First-principles data

## silicon-I, vacancy–Li complex (V(Si)–Li(i)), charge +1, spin 1, about Cs symmetry, nucleus: Si with 3 Si at 2.35 to 2.36 Å, 3.97 Å from the atom with the most spin
r2SCAN on HSE06 geometries results
spin-up minus spin-down electron count in the atom's Voronoi cell: -0.090 electrons